DFT results

crystal  theory  work of separation [J/m²]  shortest distance across [Å]  contact potential [eV]
hexagonal Hf5Si3(10-10)/CsCl-type NdHg(110) interface  r2SCAN+rVV10  2.81  2.94  0.60